Calculated properties

r2SCAN with half a core hole predicts that an O atom (neighbours Ga at 1.83 Å (which has 4 O), Ga at 1.88 Å (4 O), Ga at 1.92 Å (5 O); 2.4 Å from the defect) at an O vacancy (charge 0; the missing O was bonded to 2 In and 2 Ga; nearest metals In at 1.9 Å, Ga at 2.2 Å, In at 2.3 Å, Ga at 2.4 Å and In at 2.9 Å) in amorphous phase of In-Ga-Zn-O with 3:2:1 cation stoichiometry (1 eV broadening, energies calibrated against the measured ZnO peak) (remark: not checked against measurements; a learned potential made the glass) has an O K-edge XAS peak cross-section (1st of 2 peaks) of 1.34 Mb and a σ_peak (O K-edge, 2nd of 2 peaks) of 0.69 Mb.
LAK with a full core hole on r2SCAN geometries gives an O atom (neighbours Ga at 1.90 Å (which has 4 O), Zn at 1.97 Å (4 O), In at 2.24 Å (5 O), In at 2.28 Å (6 O)) in a-InGaZnO₄ obtained at a quenching rate of 270 K ps⁻¹ (undefected host, quenched structure no. 8, broadening width 1 eV, energies corrected to reproduce the experimental peak in ZnO) (remark: not checked against measurements; a learned potential made the glass) an O K-edge XAS peak cross-section (1st of 2 peaks) of 1.29 Mb and a σ_peak (O K-edge, 2nd of 2 peaks) of 0.80 Mb.
r2SCAN with half a core hole gives an O atom (of a hydroxyl; neighbours Ga at 1.91 Å (which has 5 O), In at 2.32 Å (6 O); H at 0.973 Å; 0.97 Å from the defect) at interstitial H (charge +1; as a hydroxyl; nearest metals Ga at 2.4 Å, In at 2.7 Å, Ga at 2.8 Å, Ga at 3.0 Å and In at 3.2 Å) in amorphous In-Ga-O with In:Ga = 2:1 (1 eV broadening, energies calibrated against the measured ZnO peak) (remark: not checked against measurements; a learned potential made the glass) an O K-edge XAS peak cross-section (1st of 2 peaks) of 1.30 Mb and a σ_peak (O K-edge, 2nd of 2 peaks) of 0.64 Mb.